[PBEsol on HSE06 geometries] m-ZrO2, interstitial C, charge +3, spin 1/2, about C1 symmetry, nucleus: Zr with 7 O at 2.02 to 2.37 Å, 4.56 Å from the atom with the most spin (remark: this charge is never the stable one): quadrupolar coupling constant of ⁹¹Zr = -37.9 MHz, net spin within the atom's Voronoi cell = 0.008 electrons